Calculated properties

PBE+U run on SrAgCoF₆ (space group Cc, No. 9) finished: largest local spin magnetic moment μ_spin = 3.240 μ_B
r²SCAN run on D019 MoCo3 (space group P63/mmc), +1% biaxial strain in the (0001) plane, other dimensions held finished: density of states within about 0.2 eV of the Fermi energy = 0.689 states/eV per atom, near-EF spin polarization = 18.42 %, largest local spin magnetic moment μ_spin = 0.878 μ_B
TPSS run on KPdAu₃C₆N₆ (space group P312, No. 149) (remark: doubtful: it includes the strain energy of another functional's geometry) finished: formation enthalpy = 0.32 eV atom⁻¹
r²SCAN run on TiFeGa (space group I4mm), on the lattice of VFeGa finished: bulk modulus K = 237 GPa